Simulation summary

- cluster of 5 Fe atoms on a MoTe2 monolayer, best structure from the search, no reaction with the substrate: r2SCAN+rVV10 (remark: this method missed its lab check; rests on an intact structure that is metastable against reacting with the surface) energy to split into supported clusters of 3 and 2 atoms 0.89 eV
- Pd cluster of 5 atoms on the Si(111) surface, each top Si site bearing a single CH3, best structure from the search, no reaction with the substrate: r2SCAN+rVV10 (remark: this method missed its lab check; an atom lies within the surface; the lowest form lies wholly beneath the top layer; includes a change of depth between the clusters; rests on an intact structure that is metastable against reacting with the surface; the flat form isn't level) energy to split into supported clusters of 3 and 2 atoms 5.57 eV